DFT results

Q: What does PBEsol on HSE06 geometries give for the C–vacancy complex (C_N–V_N) in beta-silicon nitride (charge -1, spin 1/2, on the N site with 3 Si at a mean 1.73 Å and the N site with 3 Si at a mean 1.74 Å, about Cs symmetry, nucleus: N with 3 Si at 1.72 to 1.77 Å, 4.22 Å from the atom with the most spin, mean of 2 alike)?
A: The a_iso(¹⁴N) is 7.74 MHz, the nitrogen-14 anisotropic hyperfine parameter (A∥ − a)/2 is 1.15 MHz, the e²Qq/h (¹⁴N) is -2.18 MHz and the net unpaired spin inside the atomic Voronoi polyhedron is 0.025 electrons.

Q: What does r2SCAN on HSE06 geometries give for the vacancy–F complex (V_Ga–F_i) in wurtzite gallium nitride in P63mc (charge +1, spin 3/2, about C3v symmetry, nucleus: N with 4 Ga at 1.94 to 1.96 Å, 2.95 Å from the atom with the most spin, mean of 6 alike) (remark: a state with opposed spins is lower; the ground state is unsure; in a test radical the isotropic part was over 25% off the all-electron value)?
A: The a_iso(¹⁴N) is 1.83 MHz and the nitrogen-14 anisotropic hyperfine parameter (A∥ − a)/2 is 0.78 MHz.

Task: estimate the r2SCAN on HSE06 geometries result for the O–vacancy complex (O_N–V_N) in wurtzite aluminum nitride in P63mc (charge +1, spin 1/2, about Cs symmetry, nucleus: N with 4 Al at 1.88 to 1.89 Å, 4.75 Å from the atom with the most spin, mean of 2 alike) (remark: in a test radical the isotropic part was over 25% off the all-electron value).
Answer: a_iso(¹⁴N) 13.7 MHz and nitrogen-14 anisotropic hyperfine parameter (A∥ − a)/2 1.59 MHz